Q: What does BEEF-vdW give for K3BiO3 (I-43m)?
A: The calculated density is 3.78 g/cc and the decomposition energy ΔEd (compound minus competing phases) is -86 meV per atom.

Task: estimate the r2SCAN+U result for NiO4V (Cmcm).
Answer: calculated density 4.30 g/cc

Q: What does DFT (r2SCAN) give for CuNi4Co4Ga3O16 (P-4m2)?
A: The calculated density is 6.20 g/cc, the decomposition energy ΔEd (compound minus competing phases) is 11 meV per atom, the cohesive energy per atom is 4.86 eV/atom and the density of states at the Fermi level is 0.15 per eV per atom.

Task: estimate the r2SCAN+D4 result for PaSe4Th (P2/m).
Answer: calculated density 6.52 g/cc and decomposition energy ΔEd (compound minus competing phases) 100 meV per atom

Task: estimate the r2SCAN+D4 result for Ta2Te3 (C2/m).
Answer: calculated density 9.22 g/cc, decomposition energy ΔEd (compound minus competing phases) -22 meV per atom and density of states at the Fermi level 0.32 per eV per atom

Q: What does DFT (r2SCAN) give for In3O12RbTa3W (R-3m)?
A: The calculated density is 7.54 g/cc, the decomposition energy ΔEd (compound minus competing phases) is 85 meV per atom, the cohesive energy per atom is 6.08 eV/atom and the density of states at the Fermi level is 0.17 per eV per atom.

Task: estimate the r2SCAN+rVV10 result for Cs3Sc8Hf4O8N8 (R-3m).
Answer: calculated density 6.59 g/cc, cohesive energy per atom 6.67 eV/atom and density of states at the Fermi level 0.12 per eV per atom

Task: estimate the DFT (r2SCAN) result for Mn2N3Ti (P-3m1).
Answer: calculated density 5.79 g/cc, decomposition energy ΔEd (compound minus competing phases) 52 meV per atom, cohesive energy per atom 5.24 eV/atom and density of states at the Fermi level 0.36 per eV per atom

Task: estimate the DFT (r2SCAN) result for Ba3LaAl8 (Pmma).
Answer: calculated density 4.02 g/cc, cohesive energy per atom 3.55 eV/atom and density of states at the Fermi level 0.198 per eV per atom

Q: What does DFT (PBEsol) give for beryllium aluminum oxide (Fd-3m)?
A: The calculated density is 3.69 g/cc and the decomposition energy ΔEd (compound minus competing phases) is 51 meV per atom.
In experiments on BeAl2O4 (chrysoberyl, Pnma), the density is 3.7 g/cm³ (mineral specific gravity).

Task: estimate the DFT (r2SCAN) result for Ba3LiLuN6Si2 (Cc).
Answer: calculated density 5.63 g/cc, decomposition energy ΔEd (compound minus competing phases) 75 meV per atom and cohesive energy per atom 5.06 eV/atom

Q: What does DFT (r2SCAN) give for Mo2GaB2 (Pmmn)?
A: The calculated density is 8.49 g/cc, the decomposition energy ΔEd (compound minus competing phases) is 34 meV per atom, the cohesive energy per atom is 5.67 eV/atom and the density of states at the Fermi level is 0.22 per eV per atom.

Task: estimate the r2SCAN+rVV10 result for Ca3SbTe (P3m1).
Answer: calculated density 3.70 g/cc, cohesive energy per atom 3.61 eV/atom and density of states at the Fermi level 0.361 per eV per atom

Task: estimate the DFT (r2SCAN) result for CuP3Si2 (Cmc21).
Answer: calculated density 3.30 g/cc, decomposition energy ΔEd (compound minus competing phases) 9 meV per atom and cohesive energy per atom 4.17 eV/atom

Task: estimate the r2SCAN+rVV10 result for CsI5Th2 (P1).
Answer: calculated density 6.28 g/cc, decomposition energy ΔEd (compound minus competing phases) 55 meV per atom, cohesive energy per atom 3.92 eV/atom and density of states at the Fermi level 0.11 per eV per atom

Task: estimate the DFT (r2SCAN) result for famatinite-type Ga0.75Al0.25As.
Answer: calculated density 4.88 g/cc, decomposition energy ΔEd (compound minus competing phases) 3 meV per atom and cohesive energy per atom 3.44 eV/atom

Q: What does r2SCAN+U give for Hf2O6Ti (C2/c)?
A: The calculated density is 8.49 g/cc and the decomposition energy ΔEd (compound minus competing phases) is 51 meV per atom.

Task: estimate the rev-vdW-DF2 result for Al2MgTe4 (R-3m).
Answer: calculated density 4.47 g/cc and decomposition energy ΔEd (compound minus competing phases) 33 meV per atom

Task: estimate the DFT (r2SCAN) result for Zn2SnGeAs4 (I-4).
Answer: calculated density 5.40 g/cc, decomposition energy ΔEd (compound minus competing phases) 6 meV per atom and cohesive energy per atom 2.93 eV/atom

Q: What does r2SCAN+rVV10 give for I4Mg3SnTe2 (R-3m)?
A: The calculated density is 4.87 g/cc, the decomposition energy ΔEd (compound minus competing phases) is 32 meV per atom and the cohesive energy per atom is 2.94 eV/atom.

Task: estimate the r2SCAN+rVV10 result for CaSnSiO5 (C2/c).
Answer: calculated density 4.57 g/cc, decomposition energy ΔEd (compound minus competing phases) -7 meV per atom and cohesive energy per atom 5.91 eV/atom
In experiments on it, the density is 4.3 g/cm³ (malayaite).

Task: estimate the r2SCAN+rVV10 result for Li2O7Sn3 (P-1).
Answer: calculated density 5.64 g/cc, decomposition energy ΔEd (compound minus competing phases) 133 meV per atom and cohesive energy per atom 4.70 eV/atom

Q: What does DFT (r2SCAN) give for Nb15Mn16Be (Fm-3m)?
A: The calculated density is 8.48 g/cc, the decomposition energy ΔEd (compound minus competing phases) is 101 meV per atom, the cohesive energy per atom is 4.67 eV/atom and the density of states at the Fermi level is 0.44 per eV per atom.

Task: estimate the DFT (r2SCAN) result for NaSr2Ir6Be2B4 (Fddd).
Answer: calculated density 10.06 g/cc, decomposition energy ΔEd (compound minus competing phases) 114 meV per atom, cohesive energy per atom 5.84 eV/atom and density of states at the Fermi level 0.24 per eV per atom

Q: What does DFT (r2SCAN) give for BeCaO2 (I-42d)?
A: The calculated density is 3.33 g/cc, the decomposition energy ΔEd (compound minus competing phases) is 187 meV per atom and the cohesive energy per atom is 5.80 eV/atom.

Task: estimate the DFT (r2SCAN) result for Y2AsO2 (P42/mnm).
Answer: calculated density 4.92 g/cc, decomposition energy ΔEd (compound minus competing phases) 93 meV per atom, cohesive energy per atom 6.33 eV/atom and density of states at the Fermi level 0.13 per eV per atom

Task: estimate the DFT (r2SCAN) result for HfFe3Al2 (P-3m1).
Answer: calculated density 8.01 g/cc, decomposition energy ΔEd (compound minus competing phases) 164 meV per atom, cohesive energy per atom 4.75 eV/atom and density of states at the Fermi level 0.59 per eV per atom

Task: estimate the DFT (r2SCAN) result for pyrochlore lutetium titanate.
Answer: calculated density 7.41 g/cc, decomposition energy ΔEd (compound minus competing phases) 19 meV per atom and cohesive energy per atom 7.04 eV/atom
Measurements on it find a density of 7290 kg/m³.

Task: estimate the DFT (r2SCAN) result for BaP6Pt4 (R-3).
Answer: calculated density 9.33 g/cc, decomposition energy ΔEd (compound minus competing phases) 39 meV per atom and cohesive energy per atom 4.97 eV/atom

Q: What does DFT (r2SCAN) give for Cs2Ti5O10 (Cmcm)?
A: The calculated density is 4.02 g/cc, the decomposition energy ΔEd (compound minus competing phases) is 9 meV per atom, the cohesive energy per atom is 6.19 eV/atom and the density of states at the Fermi level is 0.17 per eV per atom.

Q: What does DFT (r2SCAN) give for Co3GaY2 (R-3m)?
A: The calculated density is 7.05 g/cc, the decomposition energy ΔEd (compound minus competing phases) is 90 meV per atom, the cohesive energy per atom is 4.46 eV/atom and the density of states at the Fermi level is 0.63 per eV per atom.

Q: What does r2SCAN+U give for As6CoO24Zr4 (R-3)?
A: The calculated density is 3.89 g/cc and the decomposition energy ΔEd (compound minus competing phases) is 21 meV per atom.